At the r²SCAN level, Zn2N (Ia-3) shows an E_f of 0.1 eV per atom.

According to r²SCAN+rVV10, WAl2As4 (P1, No. 1) has an E_f of -0.3 eV per atom.

At the r²SCAN+rVV10 level, Ir3Pt2P2 (Pmmn, No. 59) shows an E_f of -0.4 eV per atom.

At the r²SCAN+rVV10 level, Ti2V3P5 (P63/mmc, No. 194) (NM calculation) shows an E_f of -1.0 eV per atom.